bare Mo(110), full inhibitor layer of acetone (bound by acetone → C3H5O* + ½ H2), 1.54 nm² cell, 4.6 molecules per nm² / r²SCAN+rVV10 / mean length of the C-Mo bonds to the surface: 2.35 Å / mean length of the O-Mo bonds to the surface: 2.17 Å / mean Bader charge of a molecule's largest adsorbed fragment: -1.16 e / change in the cell's dipole moment from the uninhibited surface (positive if its positive end points outward): 1.27 e Å